Simulation summary

InP (space group F-43m) doped with 3.1×10²⁰ cm⁻³ Se occupying 1.56% of the P sublattice, periodic array of neutral dopants, at the undoped r2SCAN+rVV10 lattice, no spin-orbit coupling / r2SCAN (remark: not checked against measurements; the sampled k-points may miss some valleys) / EF relative to the CB edge (undoped host, equal number of excess electrons, jellium countercharge) 0.819 eV
NH2/NH-terminated β-Si3N4(0001) with 6.0 NH2 nm⁻² and 6.0 NH nm⁻², N atom (in C6H23HfN6Ti; bonded to 2 H, Hf and Ti) of the adsorbed product of the step Hf-N-H* + Ti(NMe2)4 → Hf-N-Ti(NMe2)3* + HNMe2 (earlier: HfCl4 binds at N-H and loses Cl as HCl, then NH3 replaces the grafted group's Cl with NH2, releasing HCl (three times)), coverage 0.67 per nm² / HSE06 ΔSCF on r2SCAN+rVV10 geometries (remark: not checked against measurements; the product may have lower forms) / XPS chemical shift of N 1s vs. N bonded to 3 H in NH3(g) -4.41 eV
an adlayer of BH on Mo(111), 1.2 nm² cell / rev-vdW-DF2 (remark: lies above a mixture of thinner and denser layers in rev-vdW-DF2) / Φ(θ = 2.5 nm⁻²) 4.44 eV / layer-averaged Bader charge of the adsorbates at a surface density of 2.5 nm⁻² -0.70 e
3C-CSi (F-43m), niobium replacing carbon / r2SCAN with HSE06 band edges (remark: less sure for a partly filled d or f shell; a charge may not be stable) / double donor level (2+/+) above Ev 0.86 eV / double donor level (2+/+) below Ec 1.37 eV
otherwise clean Si(001)-2×1 with an in-plane strain of −1.5%, reaction SiH2Cl* → SiH2* + Cl* (decomposition of an adsorbed fragment; the group's Cl moves to a surface Si atom that is three or more bonds from its site, and its Si atom bonds to a surface Si atom that is two bonds from its site) at the two atoms of one dimer (Si-SiH2Cl and Si-Cl), 2.29 nm² cell / r2SCAN+rVV10 / ΔE_ZPE of activation -0.01 eV
amorphous WO3 with 4.1 OH/nm² (model of the native oxide on W), reaction O-H* + Hf(NMe2)4 → O-Hf(NMe2)3* + HNMe2 (Hf(NMe2)4 = tetrakis(dimethylamido)hafnium) at a full inhibitor layer of trimethoxy(propyl)silane (bound by Si(nPr)(OMe)3 + H* → SiC5H13O2* + CH4O; 2.0 per nm²), 1.46 nm² cell / HSE06-D3(BJ)//r2SCAN+rVV10 (remark: not checked against measurements; from a constrained structure, not a true saddle; its electronic state is in doubt; one patch of a glass that a learned potential made) / transition-state energy relative to the separated reactants 0.40 eV / transition-state energy relative to the adsorbed state 1.02 eV / increase in TS energy caused by the inhibitor, relative to the uninhibited surface, each at its best site 1.65 eV
zinc blende AlN with Zn on 8.33% of the cation sites and Ta on 4.17% of the cation sites, stress-free, one quasi-random Al42Zn4Ta2N48 cell / r2SCAN (remark: not checked against measurements) / energy above the wurtzite phase 82.3 meV per formula unit
an isolated pair of neutral Be and Ni atoms, lowest electronic state found / scalar-relativistic r2SCAN / HOMO eigenvalue at an interatomic distance of 1.4 Å -4.09 eV / HOMO eigenvalue at an interatomic distance of 1.5 Å -3.85 eV / HOMO eigenvalue at an interatomic distance of 1.6 Å -3.66 eV
Al-Sc compound Al3Sc (Pm-3m), (1 1 0) face, L12 structure, 17.3 Å slab, relaxed in the 1×1 cell, cut between atomic planes 1.44 Å apart, with Al and Sc outermost on one side and Al on the other, on the side cut with Al and Sc outermost, for the outermost Al atom / r2SCAN / outward displacement from the ideal bulk position 0.02 angstrom / in-plane shift Δr∥ from the bulk lattice site 0.00 angstrom / net Bader charge -0.48 e / nearest-neighbor Al-Al distance 2.852 angstrom
NF3 adsorbed on bare θ-TaN(0001), ending in Ta, coverage 1.12 per nm², intact / r2SCAN+rVV10 (remark: the surface is metastable, as it has a lower form; at best metastable, as a reacted form is lower in r2SCAN+rVV10) / shortest N_ads–Ta_surf bond distance 2.33 angstrom / largest change in F-N bond length on adsorption 0.016 angstrom
2-atom In nucleus on a substrate-free MoS2 monolayer with one S vacancy for every 16 top S sites, lowest form found, unreacted with the surface / PBEsol (remark: the same calculation in r2SCAN+rVV10 missed its lab check; the flat form isn't level) / per-atom atomization energy of the supported cluster, to free atoms and the bare surface 2.44 eV
gaseous In(SH)2, name: bis(sulfanyl)indium / ωB97X-D3(BJ) / zero-point energy 0.495 eV / lowest harmonic frequency 84 cm-1 / highest harmonic vibrational frequency 2758 cm-1
amorphous In-Ga-Zn oxide (In:Ga:Zn = 1:3:6), In atom (bonded to 5 O and 1 H; to 6 O without the defect; 1.84 Å from the defect) at interstitial H (charge -1; as H on metal; nearest metals Zn at 1.7 Å, In at 1.8 Å, In at 2.7 Å, Zn at 3.3 Å and In at 3.4 Å) / LAK on r2SCAN geometries (remark: such values missed their lab check, which had only other elements; a learned potential made the glass; usually not the lowest form at this charge; the sign means little, as η is near 1) / indium-115 quadrupolar coupling C_Q 263 MHz
underdense amorphous InGaZnO4 of density 5.24 g/cm³, In atom (bonded to 5 O; to 6 O without the defect; 2.34 Å from the defect) at an O vacancy (charge 0; the missing O was bonded to 2 In and 2 Zn; nearest metals In at 1.5 Å, Zn at 2.3 Å, In at 2.3 Å, Zn at 3.3 Å and Ga at 3.4 Å) / LAK on r2SCAN geometries (remark: such values missed their lab check, which had only other elements; a learned potential made the glass) / indium-115 quadrupolar coupling C_Q -127 MHz
substitutional Mn on the Ni site at the Σ5(310)[001] symmetric tilt grain boundary of CsCl-type NiAl, 1.29 solute atoms per nm² / RPBE (remark: not checked against measurements) / ΔE_seg, most stable site, referenced to the like site in bulk NiAl (negative for binding) -0.50 eV
HfZrO4 (Pc), vacancy of O next to interstitial H, polar orthorhombic phase, Hf and Zr in alternate (001) planes, charge -2, at a 3-fold site of O, C1 symmetry, local vibrational mode: the 2nd highest of 2 / HSE06 at r2SCAN's lattice / harmonic vibrational frequency 1168 cm-1